Simulation summary

crystal  space group  case  method  remark  substitution energy [eV]
tetragonal Pt-Cu compound PtCu₃  I4/mmm  Pd-on-Cu substitution (site 2 of 2), 1 in every 24 substituted  PET-OMat-S (machine-learned potential)  -  0.08
tetragonal gallium aluminum arsenide (Ga₄AlAs₅)  I4̄m2  Te-on-As substitution (site 1 of 3), 1 in every 15 substituted  HSE  doubtful: it includes the strain energy of another functional's geometry  1.53
rhombohedral zirconium molybdenum nitride (Zr₃Mo₃N₄)  R32  vanadium-on-Zr substitution, 1 in every 12 substituted  SevenNet-l3i5 (machine-learned potential)  -  0.68
orthorhombic Ba-Pt-Au compound Ba₂Pt₅Au₅  Pmmm  Ag-on-Au substitution (6-fold site), 1 in every 10 substituted  MS-B86bl  doubtful: it includes the strain energy of another functional's geometry  0.30
MgLaZn2In  I-4m2  Ge substituting for In, 1 in 5  GGA-PBEsol  -  -0.21
hexagonal vanadium tungsten boride (V₂WB₆)  P6/mmm  Ti-on-vanadium substitution, 1 in every 6 substituted  PET-OMAD-S (machine-learned potential)  -  -1.22
ilmenite LN  -  P-on-O substitution, 1 in every 24 substituted  vdW-DF-cx  doubtful: it includes the strain energy of another functional's geometry  7.33
tetragonal zircon bismuth orthovanadate  I4₁/amd  Y-on-Bi substitution, 1 in every 6 substituted  r²SCAN  -  -7.03
tetragonal Ca-Au-Cu compound Ca₂AuCu  P4/mmm  Zn-on-Cu substitution, 1 in every 8 substituted  GGA-PBEsol  -  -0.39
monoclinic Sb₂AsS₂  C2/m  Ca-on-Sb substitution (3-fold site), 1 in every 12 substituted  r2SCAN+D3(BJ)  -  -2.52
tetragonal Hf-Ti-Rh compound HfTiRh₆  P4/mmm  Mn-on-Hf substitution, 1 in every 4 substituted  PET-OMat-S (machine-learned potential)  -  2.81
akimotoite (MgSiO3)  R-3  In substituting for Si, 1 in 8  GGA-PBEsol  -  6.80